First-principles data

ZrTaC2 [R-3m]
functional: DFT (LDA)
volume: 12 A^3/atom

BaAg6Ga2 [P4/mmm, No. 123]
functional: DFT-r2SCAN
volume: 21 A^3/atom

YMnB [P4/nmm, No. 129]
functional: r2SCAN+rVV10
volume: 17 A^3/atom

Sc5HfC4 [C2/m, No. 12]
functional: DFT-r2SCAN
volume: 16 A^3/atom